Relaxed structures from a DFT study of these cases:
- the reaction TiH* + F* + H2(g) → TiH2* + HF(g) at a top Ti atom (originally bonded to 4 O and 2 F) on fluorinated anatase TiO2(101), with 10.3 F per nm²
- the reaction TiH2* + 2 F* → Ti vacancy + TiH2F2(g) at a top Ti atom (originally bonded to 4 O and 2 F) on fluorinated anatase TiO2(101), with 10.3 F per nm²
- the reaction Ti* + 4 F* → Ti vacancy + TiF4(g) at a top Ti atom (originally bonded to 4 O and 2 F) on fluorinated anatase TiO2(101), with 10.3 F per nm²
- the reaction Ti* + 4 F* + 2 H2(g) → Ti vacancy + TiH2F2(g) + 2 HF(g) at a top Ti atom (originally bonded to 4 O and 2 F) on fluorinated anatase TiO2(101), with 10.3 F per nm²
- the reaction TiH* + F* + SiH4(g) → TiH2* + SiH3F(g) at a top Ti atom (originally bonded to 4 O and 2 F) on fluorinated anatase TiO2(101), with 10.3 F per nm²
- the reaction Ti* + 4 F* + 2 SiH4(g) → Ti vacancy + TiH2F2(g) + 2 SiH3F(g) at a top Ti atom (originally bonded to 4 O and 2 F) on fluorinated anatase TiO2(101), with 10.3 F per nm²
- a top Ti atom (originally bonded to 4 O and 2 F) carrying 1 H (the surface has 1 F fewer) on fluorinated anatase TiO2(101), with 10.3 F per nm²
- a top Ti atom (originally bonded to 4 O and 2 F) carrying 2 H (the surface has 2 F fewer) on fluorinated anatase TiO2(101), with 10.3 F per nm²

They can include metastable forms and reference structures, such as a clean host or a free molecule. Learned potentials proposed many of the starting structures, and made any amorphous part.

A slab (22 F, 2 H, 84 O and 48 Ti atoms), relaxed in r2SCAN+rVV10 with the first 42 atoms held:
156
Lattice="11.3252 0 0 0 10.2475 0 0 0 35" pbc="T T F"
F 3.767 3.546 6.002
F 7.538 3.544 6.002
F 11.314 3.545 6
F 1.879 8.669 6.002
F 5.65 8.667 6.001
F 9.429 8.669 6.001
F 3.764 1.224 7.089
F 7.542 1.224 7.09
F 11.317 1.224 7.089
F 1.877 6.347 7.089
F 5.652 6.347 7.089
F 9.429 6.348 7.089
Ti 3.766 3.128 7.697
Ti 7.542 3.128 7.697
Ti 11.317 3.127 7.695
Ti 1.878 8.25 7.697
Ti 5.652 8.25 7.696
Ti 9.428 8.251 7.696
O 1.878 3.411 7.979
O 5.653 3.412 7.981
O 9.428 3.411 7.98
O 3.765 8.535 7.982
O 7.541 8.535 7.98
O 11.316 8.536 7.98
O 3.765 4.921 8.495
O 7.541 4.921 8.493
O 11.316 4.92 8.493
O 1.878 10.044 8.495
O 5.653 10.044 8.493
O 9.428 10.045 8.494
Ti 3.766 0.142 8.724
Ti 7.541 0.141 8.724
Ti 11.317 0.142 8.724
Ti 1.879 5.265 8.725
Ti 5.654 5.265 8.725
Ti 9.43 5.266 8.725
O 3.767 1.957 9.402
O 7.542 1.957 9.403
O 11.316 1.958 9.403
O 1.879 7.081 9.402
O 5.655 7.081 9.403
O 9.43 7.081 9.403
O 1.878 4.925 10.57
O 5.653 4.924 10.569
O 9.429 4.924 10.569
O 3.764 10.05 10.568
O 7.541 10.051 10.56
O 11.318 10.05 10.568
Ti 3.766 1.678 11.264
Ti 7.541 1.69 11.268
Ti 11.317 1.678 11.264
Ti 1.879 6.798 11.266
Ti 5.652 6.797 11.265
Ti 9.43 6.797 11.266
O 1.879 2.029 11.464
O 5.652 2.03 11.464
O 9.431 2.03 11.464
O 3.765 7.147 11.466
O 7.541 7.146 11.459
O 11.318 7.147 11.467
O 3.765 3.504 12.035
O 7.541 3.506 12.037
O 11.317 3.504 12.036
O 1.879 8.627 12.03
O 5.652 8.628 12.019
O 9.431 8.627 12.019
Ti 1.879 3.855 12.228
Ti 5.65 3.857 12.229
Ti 9.433 3.857 12.229
Ti 3.765 8.979 12.222
Ti 7.541 8.984 12.188
Ti 11.317 8.977 12.221
O 3.762 0.589 12.907
O 7.541 0.593 12.892
O 11.32 0.589 12.908
O 1.88 5.713 12.912
O 5.649 5.712 12.91
O 9.434 5.711 12.91
O 1.878 3.554 14.1
O 5.651 3.556 14.104
O 9.431 3.556 14.104
O 3.766 8.681 14.097
O 7.541 8.681 14.057
O 11.317 8.681 14.098
Ti 3.767 0.287 14.775
Ti 7.54 0.31 14.77
Ti 11.314 0.286 14.775
Ti 1.879 5.411 14.781
Ti 5.66 5.406 14.783
Ti 9.421 5.405 14.783
O 1.879 0.638 14.98
O 5.651 0.652 14.962
O 9.431 0.652 14.962
O 3.768 5.763 14.983
O 7.542 5.767 14.955
O 11.316 5.762 14.982
O 7.541 2.119 15.547
O 5.658 7.246 15.53
O 9.425 7.245 15.529
O 3.766 2.116 15.553
O 11.316 2.116 15.553
O 1.879 7.242 15.551
Ti 7.543 7.633 15.676
Ti 1.878 2.457 15.756
Ti 5.649 2.462 15.766
Ti 9.434 2.462 15.765
Ti 3.772 7.579 15.751
Ti 11.314 7.579 15.75
O 1.88 4.343 16.434
O 5.666 4.346 16.446
O 9.418 4.346 16.446
O 3.781 9.468 16.436
O 7.54 9.472 16.377
O 11.302 9.468 16.436
O 1.878 2.186 17.616
O 5.654 2.178 17.624
O 9.429 2.178 17.624
O 3.785 7.306 17.614
O 7.544 7.346 17.561
O 11.298 7.306 17.614
Ti 1.88 4.035 18.267
Ti 5.671 4.023 18.286
Ti 9.413 4.021 18.285
Ti 3.765 9.146 18.265
Ti 11.316 9.146 18.265
Ti 7.541 9.175 18.264
O 7.542 4.319 18.532
O 3.766 4.369 18.512
O 11.316 4.369 18.511
O 1.878 9.487 18.499
O 5.662 9.474 18.541
O 9.42 9.474 18.542
O 3.767 0.736 19.039
O 11.315 0.736 19.039
O 1.879 5.873 19.031
O 7.541 0.751 19.068
O 5.662 5.852 19.082
O 9.422 5.852 19.085
Ti 7.542 6.265 19.128
Ti 1.877 1.03 19.323
Ti 5.648 1.024 19.346
Ti 9.432 1.024 19.347
Ti 3.767 6.146 19.337
Ti 11.315 6.146 19.337
H 7.539 8.033 19.742
F 1.879 2.933 19.912
F 5.629 2.924 19.93
F 9.455 2.923 19.931
F 0.004 8.054 19.913
F 3.753 8.054 19.913
H 7.545 6.653 20.763
F 1.878 0.61 21.018
F 5.639 0.606 21.042
F 9.442 0.605 21.042
F 0.018 5.725 21.032
F 3.743 5.725 21.031

A molecule (2 F, 2 H and 1 Ti atoms), relaxed in r2SCAN+rVV10:
5
pbc="F F F"
Ti 0.011 -0.003 0.003
H -0.378 1.099 -1.224
H -1.397 -0.549 0.772
F 0.979 0.83 1.185
F 0.784 -1.377 -0.736
